Calculated properties

Task: estimate the r²SCAN+rVV10 result for polar orthorhombic HfO2 (space group 29) with cation-site Yb at 12.5% and compensating O vacancies on 3.12% of the O sublattice (σ = 0, single SQS configuration, Hf28Yb4O62).
Answer: average Born effective charge of Yb 3.87 e, average Born effective charge of Hf 5.13 e and average Born effective charge of O -2.57 e